DFT results

formula  system  theory  remark  bond strength (BDE, 0 K) [eV]
the gas-phase dissociation OEt → MeCHO + H  parent molecule: ethoxyl radical  CCSD(T)//ωB97X-D3(BJ)  not checked against measurements; a structure keeps a stray imaginary mode  0.64
gas-phase dissociation V(O)Me2 → VMe2 + O  -  ωB97M-V//ωB97X-D3(BJ)  not checked against measurements; unsure, as CCSD(T) disagrees  6.22
gas-phase dissociation ZnMe(OSiMe3) → ZnMe + OSiMe3  -  ωB97M-V//ωB97X-D3(BJ)  not checked against measurements  4.60
SnOF₂ → SnOF + F (gas phase)  -  CCSD(T)//ωB97X-D3(BJ)  not checked against measurements  3.88
gas-phase dissociation MoCpCl(CO)2 → MoCl(CO)2 + Cp  -  ωB97M-V//ωB97X-D3(BJ)  not checked against measurements; a ground state's spin is unsure  3.98
the gas-phase dissociation InFCl → InF + Cl  -  ωB97M-V//ωB97X-D3(BJ)  not checked against measurements  1.74
GaF(OH)₂ → Ga(OH)₂ + F (gas phase)  -  r2SCAN-D4//ωB97X-D3(BJ)  not checked against measurements  5.23
SnFCl → SnF + Cl (gas phase)  -  r2SCAN-D4//ωB97X-D3(BJ)  not checked against measurements  4.09
gas-phase dissociation CoH(chd) → CoH + chd  chd: 1,3-cyclohexadiene  PBE0-D3(BJ)//ωB97X-D3(BJ)  not checked against measurements  1.72
AsOF₃ → AsF₃ + O (gas phase)  -  B2GP-PLYP-D3(BJ)//ωB97X-D3(BJ)  not checked against measurements  2.74
gas-phase dissociation SiF3(NMe2) → SiF3 + NMe2  -  r2SCAN-D4//ωB97X-D3(BJ)  not checked against measurements  4.17
dissociation of gaseous Sn(SiH₃)₂ into Sn(SiH₃) and SiH₃  -  CCSD(T)//ωB97X-D3(BJ)  not checked against measurements  2.19
gas-phase dissociation Ga(CH2Ph)Cl2 → Ga(CH2Ph)Cl + Cl  -  PBE0-D3(BJ)//ωB97X-D3(BJ)  not checked against measurements  4.21
dissociation of gaseous HfCl₃(NSi₂H₆) into HfCl₃ and NSi₂H₆  -  PBE0-D3(BJ)//ωB97X-D3(BJ)  not checked against measurements  4.91
gas-phase dissociation AlF3(thf) → AlF3 + THF  thf: tetrahydrofuran  ωB97M-V//ωB97X-D3(BJ)  not checked against measurements  1.67
dissociation of gaseous RhCl₂(OH) into RhCl₂ and OH  -  r2SCAN-D4//ωB97X-D3(BJ)  not checked against measurements; a ground state's spin is unsure  2.43